With ωB97M-V//r²SCAN+rVV10, we obtain for aniline adsorbed on hydroxylated monoclinic ZrO2(-111), with 4.5 bridging OH per nm² (coverage 0.75 per nm², intact) (remark: not checked against measurements; a bond of the surface opens) a binding energy to the surface (negative if bound) of -1.59 eV.
Calculations on AlMe3 adsorbed on 4H-SiC(0001), with one H on each top Si atom (coverage 1.02 per nm², intact) with RPA+rSE@PBEsol//r²SCAN+rVV10 (remark: not checked against measurements; counts from the monomer, though the vapour can be largely dimers) yield a binding energy to the surface (negative if bound) of -0.34 eV.